First-principles data

rev-vdW-DF2//r2SCAN+rVV10 predicts that the reaction S(g) → S(surface) on initially bare NiAl(110), after adsorbing 17.3 S per nm² (0.92 nm² cell) (remark: r2SCAN+rVV10 missed its lab check; a rebuilt layer, which a real surface needn't reach; r2SCAN+rVV10's magnetism here may be an artefact) has a coverage-averaged reaction energy, 0 → this coverage of -4.33 eV. r2SCAN+rVV10 predicts that the reaction MoO2Cl2 → MoO2Cl* + Cl* at a full inhibitor layer of pyridine (bound by pyridine → C5H4N* + ½ H2; 4.7 per nm²) on bare Cu(111) (1.48 nm² cell) (remark: not checked against measurements; the adsorbed precursor is ionized, so this holds only at about one per cell; the inhibitors move aside, over an unknown barrier) has a barrier height measured from the adsorbed state of 1.63 eV. rev-vdW-DF2 gives an ordered monolayer of the thiol C10H5F17S (R-SH → RS* + ½ H2, R = 1H,1H,2H,2H-perfluorodecyl) on (111) face of bare silver (2.32 molecules per nm², 1 per cell) (remark: without the metal adatoms that real thiolates bind) a number of tail bonds in the gauche conformation of 0 per cell, an average number of bonds between adsorbate and surface, Nb of 2 per molecule and an average S–Ag bond length (molecule–surface) of 2.52 Å. B2GP-PLYP-D3(BJ)//ωB97X-D3(BJ) gives the gas-phase dissociative electron attachment e⁻ + SiMe2(OEt) → SiMe(OEt)⁻ + CH3 (remark: not checked against measurements) a 0 K thermochemical threshold energy of 2.13 eV. HSE06 on r2SCAN geometries gives an O atom (bonded to 2 In and 2 Zn at 2.01 to 2.31 Å) in In-Zn-O in the amorphous phase (In:Zn at. ratio 1:1) (defect-free, quenched sample 3) (remark: such values missed their lab check; a learned potential made the glass) an oxygen-17 quadrupolar coupling C_Q of -1.85 MHz. r2SCAN with spin–orbit coupling predicts that YPtSi [Pnma] (r2SCAN structure, axes b < a < c) has a ρλ along the a axis at constant λ of 28.4 ×10⁻¹⁶ Ω m², a resistivity–mean free path product for transport along b, constant-λ approximation of 10.7 ×10⁻¹⁶ Ω m², a (ρ₀λ)_c, constant mean free path of 25.6 ×10⁻¹⁶ Ω m² and a ρ×λ figure of merit (constant mean free path, from the isotropic average of the conductivity tensor) of 17.8 ×10⁻¹⁶ Ω m². ωB97M(2) with measured sublimation enthalpies predicts that the reaction Mo(PF3)6(g) + 18 chd(g) → Mo(s) + 18 C6H6(g) + 6 PH3(g) + 18 HF(g) (chd: 1,3-cyclohexadiene) (remark: the same calculation in ωB97M-V missed its lab check) has a ΔH(298 K) of reaction of 6.93 eV. HSE06 on r2SCAN geometries gives a Ga atom (bonded to 4 O; 3.43 Å from the defect) at an O vacancy (charge +2; the missing O was bonded to 1 Ga and 2 Zn; nearest metals Zn at 2.1 Å, Zn at 3.1 Å, Zn at 3.3 Å, Zn at 3.4 Å and In at 3.4 Å) in amorphous InGaZnO4 of low density (5.24 g/cm³) (remark: such values missed their lab check; a learned potential made the glass; includes a lasting rearrangement of the glass) a C_Q(⁷¹Ga) of -8.4 MHz.